FeAlO(PO₄) (P2₁/c), evaluated at temperature T = 300 K by r2SCAN+U => phonon thermal conductivity (κph) 6.3 W/m·K, lattice contribution to thermal conductivity in the isotopically pure limit 6.3 W/m·K, κL at 100 nm grain size 3.9 W/m·K, phonon thermal diffusivity 3.0 mm²/s, volumetric specific heat at constant volume 2.10 MJ/(m³ K), heat-capacity-weighted phonon–phonon linewidth in per cent of frequency 1.6
ordered Mg₀.₉₃₇₅Zn₀.₀₆₂₅O (P4/mmm), evaluated at temperature T = 300 K by r²SCAN => lattice contribution to the thermal conductivity parallel to a 24 W/m·K, lattice thermal conductivity along [010] 24 W/m·K, κL,c 29 W/m·K